{"formula": "C5H9N3S", "sg": "P-1", "xc": "r2SCAN+rVV10", "shear modulus [GPa]": 5.1, "Young's modulus of elasticity [GPa]": 13.7, "Poisson's ratio (μ)": 0.33, "mass per unit volume [g cm⁻³]": 1.35, "inverse volume compressibility [GPa]": 11.5, "universal anisotropy index A^U": 11}
{"formula": "B1 Ga1 H3 K1 O10 P2", "sg": "C2/c", "xc": "DFT-r2SCAN", "b-axis hole effective mass [m₀]": 4.1, "m_h* (2° from c*) [m₀]": 5.3, "effective hole mass along a direction 2° from the a axis [m₀]": 20}